Q: What does r2SCAN+rVV10 give for a film of In(101) (I4/mmm) on Ti$_2$AlN(0001) (P6$_3$/mmc)?
A: The work of separation is 3.08 J/m², the shortest distance across is 2.83 Å and the contact potential is -0.918 eV.

Q: What does r2SCAN+rVV10 give for a film of ZnGa$_2$Te$_4$(100) (I$\bar{4}$) on ZnTe(100) (F$\bar{4}$3m)?
A: The work of separation is 1.29 J/m², the shortest distance across is 2.58 Å and the interface dipole is -0.455 eV.

Task: estimate the r2SCAN+rVV10 result for a film of Al$_2$O$_3$(100) (C2/m) on KCuO$_2$(010) (Cmcm).
Answer: work of separation 0.351 J/m², shortest distance across 2.85 Å and interface dipole 0.651 eV

Q: What does r2SCAN+rVV10 give for a film of WSe$_2$(0001) (P6$_3$/mmc) on SrMg$_2$Sb$_2$(0001) (P$\bar{3}$m1)?
A: The work of separation is 0.369 J/m², the shortest distance across is 3.01 Å and the interface dipole is -0.0488 eV.

Q: What does r2SCAN+rVV10 give for a film of LaAlO$_3$(0001) (R$\bar{3}$c) on Sr$_2$Ge(100) (Pnma)?
A: The work of separation is 1.11 J/m², the shortest distance across is 2.49 Å and the interface dipole is -0.381 eV.

Q: What does r2SCAN+rVV10 give for a film of RuTe$_2$(100) (Pa$\bar{3}$) on GaSb(110) (F$\bar{4}$3m)?
A: The work of separation is 0.964 J/m², the shortest distance across is 2.49 Å and the interface dipole is 0.122 eV.

Q: What does r2SCAN+rVV10 give for a film of Ca$_2$Si(001) (Pnma) on Al$_2$O$_3$(01$\bar{1}$2) (R$\bar{3}$c)?
A: The work of separation is 1.14 J/m², the shortest distance across is 2.33 Å and the interface dipole is -0.381 eV.

Q: What does r2SCAN+rVV10 give for a film of Zr$_2$N$_2$S(0001) (P6$_3$/mmc) on TiO$_2$(101) (I4$_1$/amd)?
A: The work of separation is 1.00 J/m², the shortest distance across is 1.96 Å and the interface dipole is -0.570 eV.

Task: estimate the r2SCAN+rVV10 result for a film of Ta$_2$C(0001) (P$\bar{3}$m1) on Sb$_2$Te$_3$(0001) (R$\bar{3}$m) (remark: this method failed a lab check: work of separation).
Answer: work of separation 2.39 J/m²

Q: What does r2SCAN+rVV10 give for a film of TaP(101) (I4$_1$md) on CdZnTe$_2$(100) (P$\bar{4}$m2) [zincblende (110)], fit 2 (remark: this method failed a lab check: work of separation)?
A: The work of separation is 1.22 J/m².

Task: estimate the r2SCAN+rVV10 result for a film of Zr$_3$Al$_3$C$_5$(0001) (P6$_3$/mmc) on SrHCl(001) (P4/nmm), fit 2 (remark: this method failed a lab check: work of separation).
Answer: work of separation 0.576 J/m²

Task: estimate the r2SCAN+rVV10 result for P42/nmc HfO2(001) on F-43m GaAs(100).
Answer: work of separation 0.512 J/m², shortest distance across 1.98 Å and interface dipole -0.424 eV

Q: What does r2SCAN+rVV10 give for a film of Au(111) (Fm$\bar{3}$m) on BaAg$_2$(011) (Imma)?
A: The work of separation is 1.73 J/m², the shortest distance across is 2.78 Å and the contact potential is 2.95 eV.

Task: estimate the r2SCAN+rVV10 result for a film of Bi$_4$Ge$_3$O$_{12}$(110) (I$\bar{4}$3d) on Si(110) (Fd$\bar{3}$m).
Answer: work of separation 2.09 J/m², shortest distance across 1.65 Å and interface dipole -1.12 eV

Task: estimate the r2SCAN+rVV10 result for a film of Ge$_2$ON$_2$(110) (Cmc2$_1$) on NaNO$_3$(10$\bar{1}$1) (R$\bar{3}$c).
Answer: work of separation 0.847 J/m², shortest distance across 1.92 Å and interface dipole 1.33 eV

Q: What does r2SCAN+rVV10 give for P63/mmc Mo2GaC(0001) on P-6m2 WN(0001), fit 3?
A: The work of separation is 6.65 J/m², the shortest distance across is 2.53 Å and the contact potential is -0.437 eV.